DFT results

According to HSEsol, trigonal NiZn2O3 [P-3m1] (in the unit cell of Mn2NiO3) has a net spin moment of 0.0 μ_B/atom.
At the LDA level, rhombohedral FeCo [R-3m] shows a net spin moment of 1.8 μ_B/atom. In the lab, FeCo (Pm-3m) shows a saturation moment per atom of 2.42 μB (ordered alloy).
According to PBE+U, monoclinic AgNi5Na7O10 [Cm] has a net spin moment of 0.3 μ_B/atom.
At the WC level, BaMnSb2 [I4/mmm] (at 8 GPa) shows a net spin moment of 0.0 μ_B/atom.